{"formula": "Pd12Ga3Al", "sg": "P4/mmm", "xc": "r2SCAN meta-GGA", "real part of the dielectric function at 633 nm": -2.0, "ε2 at 633 nm": 33}
{"formula": "V2Ni9Sn", "sg": "P4/mmm", "xc": "r2SCAN + SOC", "orbital moment per V atom (M ∥ c) [μ_B]": -0.010, "V orbital magnetic moment (spin quantization axis along a) [μ_B]": -0.006}
{"formula": "triclinic (NH4)2Zn5(HPO3)6·4H2O", "sg": "No. 2", "xc": "r2SCAN+rVV10", "NN H–O separation [Å]": 0.97, "NN N–H separation [Å]": 1.03, "NN H–P separation [Å]": 1.39, "NN P–O separation [Å]": 1.52, "NN Zn–O separation [Å]": 1.91}
{"formula": "tetragonal F6LiMgSc", "sg": "No. 102", "xc": "r2SCAN meta-GGA", "mean Bader charge on lithium atoms [e]": 0.93, "mean Bader charge on magnesium atoms [e]": 1.80, "mean Bader charge on scandium atoms [e]": 2.26, "mean Bader charge on fluorine atoms [e]": -0.83}
{"formula": "RbAg2(CO3)2", "sg": "P-1", "xc": "r2SCAN meta-GGA", "bare intraband plasma frequency ħω_p [eV]": 1.44, "smallest principal value of unscreened ħω_p [eV]": 0.11, "lowest plasmon excitation energy [eV]": 1.30, "onset of interband transitions [eV]": 0.33, "width of the transparency window above the plasmon [eV]": 0.58, "total solar absorptance of an opaque surface [%]": 83}
{"formula": "trigonal CeLi6N6U2", "sg": "No. 147", "xc": "r2SCAN meta-GGA", "cerium 5d density of states at the Fermi energy per eV per cerium atom": 0.20, "cerium 4f density of states at the Fermi energy per eV per cerium atom": 1.34, "uranium 6d density of states at the Fermi energy per eV per uranium atom": 0.12, "uranium 5f density of states at the Fermi energy per eV per uranium atom": 1.54, "nitrogen 2p density of states at the Fermi energy per eV per nitrogen atom": 0.024}
{"formula": "Sc4InAl", "sg": "P-6m2", "xc": "r2SCAN meta-GGA", "total magnetic moment per atom [μ_B/atom]": 0.3}
{"formula": "orthorhombic InNi9Y2", "sg": "No. 65", "xc": "r2SCAN meta-GGA", "total magnetic moment per atom [μ_B/atom]": 0.2}